DFT results

GGA-PBEsol run on Ga3Pt2Mg2 in C2/m finished: formation enthalpy = -0.66 eV per atom
r2SCAN+rVV10 run on Cd7SnSe4Te4 in Pm finished: formation enthalpy = -0.50 eV per atom
r²SCAN run on PbCsGeO3F in P-6m2 finished: formation enthalpy = -1.70 eV per atom
r²SCAN run on BiIn4Te3 in I4/mmm finished: formation enthalpy = -0.31 eV per atom
SOGGA run on MoTi3Si4 in Pmmm finished: formation enthalpy = -0.58 eV per atom
GGA-PBEsol run on Ga2MoTi2 in P4/mbm finished: formation enthalpy = -0.38 eV per atom
HSE run on InLiO2 in R-3m finished: formation enthalpy = -1.71 eV per atom
GGA-PBEsol run on Ir6CrTi in P-6m2 finished: formation enthalpy = -0.47 eV per atom
RPA@PBEsol run on Al5Fe in P-62m (remark: doubtful: it includes the strain energy of another functional's geometry) finished: formation enthalpy = -0.08 eV per atom
DFT-LDA run on Ga5InBSb7 in R3m (remark: doubtful: it includes the strain energy of another functional's geometry) finished: formation enthalpy = 0.04 eV per atom
GGA-PBEsol run on Co2La2SiGeP2 in P21/m, in the ferromagnetic phase finished: formation enthalpy = -0.89 eV per atom
r²SCAN run on PdTi2Sb3 in P-4m2 finished: formation enthalpy = -0.44 eV per atom
PET-MAD-S 1.6 (machine-learned potential) run on Y6N5F in C2/m finished: formation enthalpy = -2.17 eV per atom
DFT-LDA run on Zn2Li2Sr3Sb4 in P-3m1 (remark: doubtful: it includes the strain energy of another functional's geometry) finished: formation enthalpy = -0.75 eV per atom
WC run on AlCo in P213 finished: formation enthalpy = -0.45 eV per atom [measured: AlCo (CsCl type, Pm-3m): formation enthalpy -26.4 kcal/mol]
vdW-DF-cx run on C13H6S12 in P-1 (remark: doubtful: it includes the strain energy of another functional's geometry) finished: formation enthalpy = 0.19 eV per atom
PET-OMat-S (machine-learned potential) run on K2PbI4 in Imma finished: formation enthalpy = -1.15 eV per atom
r²SCAN run on WLi2S4 in I-42m (remark: doubtful: it includes the strain energy of another functional's geometry) finished: formation enthalpy = -1.01 eV per atom
r²SCAN run on Zn4PbMgTe6 in P3m1 finished: formation enthalpy = -0.57 eV per atom
rVV10 run on SiS2 in P63/mmc finished: formation enthalpy = -0.17 eV per atom [measured: SiS2 (Ibam): formation enthalpy -250.6 kJ/mol, or -0.8658 eV/atom (298 K)]
SOGGA run on Cu2MoBr6 in R-3 (remark: doubtful: it includes the strain energy of another functional's geometry) finished: formation enthalpy = -0.49 eV per atom
HSE run on Lu2CaO4 in Fd-3m (remark: doubtful: it includes the strain energy of another functional's geometry) finished: formation enthalpy = -3.51 eV per atom
RPA@r2SCAN run on Co4RhHf5 in P4/mmm finished: formation enthalpy = -0.42 eV per atom
r²SCAN run on ZnCuAgSiS4 in I-4 finished: formation enthalpy = -0.62 eV per atom
PET-OMat-S (machine-learned potential) run on Co2YAs2 in I4/mmm finished: formation enthalpy = -0.70 eV per atom
DFT-LDA run on TiAl2SrO6 in R32 finished: formation enthalpy = -3.25 eV per atom
OFR2 run on InAl4BAs6 in P3m1 finished: formation enthalpy = -0.30 eV per atom
MACE-MPA-0 (machine-learned potential) run on MoZr4N5 in R-3m finished: formation enthalpy = -1.42 eV per atom
DFT-LDA run on PuS in P63/mmc, starting model isostructural with NiAs (remark: doubtful: it includes the strain energy of another functional's geometry) finished: formation enthalpy = -1.69 eV per atom [measured: PuS (Fm-3m): formation enthalpy -105 kcal/mol (298 K)]
PET-OMat-S (machine-learned potential) run on Y3Au2Cd3 in P-62m finished: formation enthalpy = -0.62 eV per atom
r²SCAN run on MoTa2SiC4 in P3m1 finished: formation enthalpy = 0.05 eV per atom
WC run on BiPd6Ta in P4/mmm (remark: doubtful: it includes the strain energy of another functional's geometry) finished: formation enthalpy = -0.36 eV per atom